Calculated properties

DFT (r2SCAN) gives an ordered alloy with W on 1 of 8 Ti sites in TiN (space group Fm-3m) (neutral Ti7WN8 cell of symmetry Fm-3m, in tension along [100], other stresses relaxed) an interatomic distance of the most elongated Ti-N neighbor pair at 12.5% strain in tension of 2.420 Å, an interatomic distance of the most elongated Ti-N neighbor pair at 13.6% strain in tension of 2.455 Å, an interatomic distance of the most elongated Ti-N neighbor pair at 15% strain in tension of 2.491 Å and an interatomic distance of the most elongated Ti-N neighbor pair at 17.5% strain in tension of 2.565 Å.